{"formula": "alpha-quartz SiO2", "sg": "P3221", "case": "F on O's site next to Ge on Si's site, charge 0, spin 1/2, about C1 symmetry, nucleus: Si with 4 O at 1.60 to 1.61 Å, 3.17 Å from the atom with the most spin", "xc": "PBEsol on HSE06 geometries", "remark": "the isotropic part lacks core polarization", "isotropic ²⁹Si hyperfine coupling a [MHz]": -8.72, "axial ²⁹Si hyperfine coupling b (A∥ = a + 2b) [MHz]": -1.40}
{"formula": "diamond cubic Si", "case": "Tl(Si), charge 0, spin 1/2, about C3v symmetry, nucleus: Si with 4 Si at 2.35 to 2.36 Å, 7.89 Å from the atom with the most spin, mean of 3 alike", "xc": "HSE06", "remark": "probably depends on the cell's size; the isotropic part lacks core polarization", "isotropic ²⁹Si hyperfine coupling a [MHz]": -2.07, "axial ²⁹Si hyperfine coupling b (A∥ = a + 2b) [MHz]": -1.66}
{"formula": "3C-SiC", "sg": "F-43m", "case": "vacancy of C next to a vacancy of Si, 3C polytype, charge 0, spin 1, about C3v symmetry, nucleus: Si with 4 C at 1.83 to 1.91 Å, 1.83 Å from the atom with the most spin, mean of 6 alike", "xc": "HSE06", "remark": "the isotropic part lacks core polarization", "isotropic ²⁹Si hyperfine coupling a [MHz]": 10.6, "axial ²⁹Si hyperfine coupling b (A∥ = a + 2b) [MHz]": -0.50}
{"formula": "β-Si3N4", "sg": "P63/m", "case": "C on N's site next to C on Si's site, charge +2, spin 1/2, on the N site with 3 Si at a mean 1.73 Å, about Cs symmetry, nucleus: Si with 4 N at 1.71 to 1.74 Å, 2.78 Å from the atom with the most spin, mean of 2 alike", "xc": "PBEsol on HSE06 geometries", "remark": "the isotropic part lacks core polarization", "isotropic ²⁹Si hyperfine coupling a [MHz]": -71.7, "axial ²⁹Si hyperfine coupling b (A∥ = a + 2b) [MHz]": -5.07}